Within HSEsol, Ga₂TlTeCl₅ [P1̄] is found to have a net spin moment of 0.0 μB per atom.
Within r2SCAN+U, Ti₃K₂F₁₂ [I4mm] is found to have a crystallographic density Dx of 2.80 g/cm3 and an energy above the convex hull of competing phases of 72 meV atom⁻¹.
Within hybrid DFT (HSE06), AuLi₃K₂O₄ [C2/m] is found to have a computed band gap Eg of 4.0 eV.
ZnBa₂O₃ [Cmcm] was studied in DFT (r2SCAN), where its net spin moment equals 0.0 μB per atom.